intermetallic Ta$_{5}$Ag$_{3}$ (space group C2/m), -0.8% (010) biaxial strain
functional: GGA-PBEsol
D(E) averaged from about 0.2 eV below to about 0.2 eV above E$_{F}$: 0.843 states/eV per atom
strain energy per atom: 2.400 meV atom⁻¹
mean in-plane stress (negative in compression): -2.607 GPa

PtNb$_{2}$S$_{6}$ (platinum niobium sulfide) (space group C2/m), ε$_{biax}$ = +2.4% in the (001) plane, all other strains zero
functional: r²SCAN+D3(BJ)
D(E) averaged from about 0.2 eV below to about 0.2 eV above E$_{F}$: 0.126 states/eV per atom
strain energy per atom: 8.213 meV atom⁻¹
mean in-plane stress (negative in compression): 2.862 GPa

NiPtCuAl3 (space group Pmm2)
functional: LAK
D(E) averaged from about 0.2 eV below to about 0.2 eV above E$_{F}$: 0.414 states/eV per atom

NbS$_{2}$ (niobium sulfide), isolated sheet, +1% in-plane uniaxial strain perpendicular to the shortest lattice vector
functional: r²SCAN
D(E) averaged from about 0.2 eV below to about 0.2 eV above E$_{F}$: 0.634 states/eV per atom
strain energy per atom: 0.704 meV atom⁻¹
uniaxial membrane stress (negative in compression): 0.828 N/m